chalcopyrite ZnGeP₂ (+0.5% strain applied along the [001] axis) was studied in WC, where its hole effective mass (harmonic mean over directions) equals 0.219 mₑ, its E_strained − E_unstrained equals 0.135 meV atom⁻¹ and its uniaxial normal stress (compression negative) equals 0.461 GPa. As measured, unstrained ZnGeP2 (chalcopyrite, I-42d) has a hole mass of 0.5 m_e. Within rVV10, AlBN₂ (space group No. 187) (at p = 4 GPa) (remark: doubtful) is found to have a hole effective mass (harmonic mean over directions) of 1.869 mₑ. Within PBE+D3(BJ), RbLaS₂ (space group No. 166) (uniaxial ε_[0001] = +1.6%, ε_⊥ = 0) is found to have a hole effective mass (harmonic mean over directions) of 0.716 mₑ, an E_strained − E_unstrained of 1.504 meV atom⁻¹ and a uniaxial normal stress (compression negative) of 0.987 GPa. Within BLYP, Zr₂As₃PS₁₂ (space group No. 6) (remark: doubtful) is found to have a hole effective mass (harmonic mean over directions) of 1.065 mₑ.